Simulation summary

[anisotropic Eliashberg theory in r2SCAN] MoTc6C [P3m1]: anisotropic Eliashberg Tc (r2SCAN, with any spin-orbit correction) = 12.4 K
[anisotropic Eliashberg theory in r2SCAN] ThSi2-type BaGe2 [I41/amd], spin-orbit: if heavy: anisotropic Eliashberg Tc (r2SCAN, with any spin-orbit correction) = 4.8 K
[anisotropic Eliashberg theory in r2SCAN] TiNb4O5 [P4/mmm], spin-orbit: if heavy: anisotropic Eliashberg Tc (r2SCAN, with any spin-orbit correction) = 1.2 K
[anisotropic Eliashberg theory in r2SCAN] tetragonal Sc5SiSe4 [I4/m, No. 87]: anisotropic Eliashberg Tc (r2SCAN, with any spin-orbit correction) = 0.1 K
[anisotropic Eliashberg theory in r2SCAN] VB [I41/amd], spin-orbit: if heavy: anisotropic Eliashberg Tc (r2SCAN, with any spin-orbit correction) = 0.0 K
[anisotropic Eliashberg theory in r2SCAN] tetragonal ordered Zr0.5Ti0.5N [I41/amd, No. 141], spin-orbit: if heavy: anisotropic Eliashberg Tc (r2SCAN, with any spin-orbit correction) = 16.7 K
[anisotropic Eliashberg theory in r2SCAN] hexagonal LiAlB4 [P6/mmm, No. 191], spin-orbit: if heavy: anisotropic Eliashberg Tc (r2SCAN, with any spin-orbit correction) = 23.0 K